Calculated properties

InAl3Sb4 [P-43m, cubic], neutral vacancy on the In sublattice, under indium-rich conditions by r2SCAN+rVV10 -> unrelaxed defect formation energy 3.48 eV, variation of the total magnetic moment 1.1 μB
KCdCl3(101) surface [Pnma, orthorhombic], top layer Cl, then K, from the bulk band edges by hybrid DFT (HSE06) -> EA 3.01 eV